With transition-state theory on r2SCAN+rVV10 with PBEsol's prefactor, we obtain for an individual Ti atom on the (10-10) surface of Ru (remark: this method missed its lab check on barriers; the slab's magnetism may be an artefact) a single-path hopping rate in the most favorable direction at 25 °C of 3.4e+10 s⁻¹ and a single-path hopping rate in the most favorable direction at 100 °C of 8.8e+10 s⁻¹. With transition-state theory on RPBE with r2SCAN+rVV10's prefactor, we obtain for an isolated Pt adatom on Au(111) under 3% biaxial compressive strain (remark: not checked against measurements) a single-path hopping rate in the most favorable direction at 25 °C of 8.9e+10 s⁻¹.